YIn2Sc3Pd6 in Immm / PET-MAD-S 1.6 (machine-learned potential) / heat of formation: -0.86 eV per atom
scandium rhodium gallium silicide Sc3RhGa3Si2 in P-62m, (10-10) face, 5.7-Å-thick slab / HSE06 hybrid DFT / D(E) averaged from about 0.2 eV below to about 0.2 eV above EF: 0.429 states/eV per atom
La8GeSe7 in I4/mmm, neutral H interstitial (H_{i}), 32-atom simulation cell / r2SCAN meta-GGA / largest host-atom relaxation distance: 0.183 angstrom
CsBC2F8 in P2_1/m, O on the F site (O_{F}) (site 2 of 5), substitution level 1/16 / HLE16 / net spin magnetisation per cell: 1.005 Bohr magnetons / largest local spin magnetic moment μ_spin: 0.364 Bohr magnetons
Sr2SbSnP in P-1, Cd substituting for Sb, 1 in 6 / TM / net spin magnetisation per cell: 0.970 Bohr magnetons
Ta3Mo3CN3 in P4mm, W on the Mo site (W_{Mo}) (next to 2 N), substitution level 1/12 / HSE06 hybrid DFT / substitution energy E_sub: 0.30 eV
Y2Ir4Ge3Si in P-4m2 / HSE12s / D(E) averaged from about 0.4 eV below to about 0.4 eV above EF: 0.391 states/eV per atom
YCuSi in P-6m2 / r2SCAN meta-GGA / D(E) averaged from about 0.4 eV below to about 0.4 eV above EF: 0.535 states/eV per atom
YCu4Ga6 intermetallic in P-6m2, Si on the Ga site (Si_{Ga}) (12-fold site), 8.33% Si-doped / vdW-DF-cx / D(E) averaged from about 0.4 eV below to about 0.4 eV above EF: 0.306 states/eV per atom
TiRh2 intermetallic in Cmmm / r2SCAN meta-GGA / V/N: 14.2 Å3/atom
chromium manganese ruthenium arsenide CrMnRuAs in F-43m, (110) face, 8.3-Å-thick slab / r2SCAN meta-GGA / average nearest-neighbor distance: 2.561 angstrom / height difference between the highest and lowest nuclei in the film: 7.088 angstrom / minimum nearest-neighbour distance: 2.482 angstrom
scandium copper zirconium selenide ScCuZrSe4 in Imma, Ti on the Sc site (Ti_{Sc}), substitution level 1/4 / r2SCAN meta-GGA (remark: doubtful: the moment doesn't fit the electron count, so bands are partly filled on this k-mesh) / net spin magnetisation per cell: 0.889 Bohr magnetons / largest local spin magnetic moment μ_spin: 0.662 Bohr magnetons
Mg4ZnS3Se2 in Cm / GGA-PBEsol / heat of formation: -1.21 eV per atom
ZnAl2Se3Te in P1, neutral Al vacancy (V_{Al}) (site 2 of 2), supercell size: 35 atoms, reference: pure elements / GGA-PBEsol / energy of formation: 3.98 eV
magnesium hafnium arsenide MgHfAs2 in R-3m, (10-10) face, 5.5-Å-thick slab / GGA-PBEsol / electron affinity: 3.98 eV
Cd8SeS3Te4 in Pm / Stillinger-Weber (force field) / V/N: 29.5 Å3/atom